{"formula": "gas-phase reaction HfF(OMe)3 → Hf(OMe)3 + F", "xc": "r2SCAN-D4//PBE0-D3(BJ)", "remark": "not checked against measurements", "bond dissociation enthalpy at 298 K [kJ/mol]": 656.7}
{"formula": "gas-phase reaction AlCp3 → AlCp2 + Cp", "xc": "r2SCAN-D4//PBE0-D3(BJ)", "remark": "not checked against measurements", "bond dissociation enthalpy at 298 K [kJ/mol]": 253.0}